Compound & Space group & Theory & Result \\
\hline
Ca$_3$Cu$_2$Ge$_3$ & Cmcm & r²SCAN & ε″ (interband, 3 eV) 11; ε″ (interband, 5 eV) 6.4 \\
CsNp$_2$Cl$_6$ & C2/m & r2SCAN+rVV10 & hole effective mass along b 3.7 m0; hole mass m$_h$ at 9 degrees from [10$\bar{1}$] 4.5 m0; hole mass m$_h$ at 7 degrees from [101] 22 m0 \\
KTlS$_3$ & Cmc2$_1$ & r2SCAN+rVV10 shifted to the HSE06 gap & refractive index in the long-wavelength limit 2.49; high-frequency dielectric constant ε$_∞$ 6.18; index of refraction n for 589 nm light 2.75; long-wavelength birefringence 0.349; Δn at 589 nm 0.530; threshold energy for direct absorption of 1 per micrometer 1.71 eV \\
K$_3$PbRh$_3$O$_8$ & R$\bar{3}$m & r2SCAN shifted to the HSE06 gap & refractive index at 589 nm (E ⊥ c) 2.81; refractive index at 589 nm for light polarized along c 2.10 \\
Na2FeF5 & C2/c & r2SCAN+U & net magnetization 0.0 μB per atom \\
RbPaBi$_2$ & R$\bar{3}$m & r2SCAN+rVV10 & electron DOS mass m$_{de}$ 13 m0; 300 K effective density of conduction-band states N$_C$ 1.2e+21 per cm³; energy separation to the next conduction band 0.05 eV; hole effective mass m$_p$* 1.6 m0; m*$_{DOS}$,h 10 m0; VB effective density of states at 300 K 8.4e+20 per cm³ \\
Mg8SnBi2 & C2/m & r²SCAN & ε$_1$ at 633 nm -11; imaginary part of the dielectric constant at a wavelength of 633 nm 30 \\
Ta$_5$GeSi$_2$ & I4/mcm & r²SCAN & V/N 16 Å³ per atom \\
ThBiSb & P4/nmm & r2SCAN+rVV10 & avg. Im ε$_{inter}$ for λ from 800 to 2500 nm 20 \\
Mg$_2$Co$_3$Si & R$\bar{3}$m & r²SCAN & elastic constant C$_{11}$ 250 GPa; elastic constant C$_{12}$ 88.6 GPa; elastic constant C$_{13}$ 56.2 GPa; elastic constant C$_{33}$ 260 GPa; elastic constant C$_{44}$ 66.4 GPa; elastic constant C$_{14}$ 17.3 GPa \\
YAu$_2$Zn$_2$Ga & P$\bar{3}$m1 & r²SCAN & density of states at the Fermi energy including spin-orbit interaction 0.34 per eV per atom \\
Na$_2$PbZnF$_8$ & Cmmm & r²SCAN & heat of formation -2.5 eV atom⁻¹ \\